hexagonal La$_2$O$_3$, vanadium dopant on a lanthanum site, spin state with total moment 1 μB for defect charge +1 and 2 μB for defect charge 0; DFT-HSE06 (remark: the host also self-traps holes; such energies were too low in their lab check); vertical emission energy if radiative (hole capture at charge 0): 1.61 eV; vertical photoionization energy (hole release from charge +1): 4.44 eV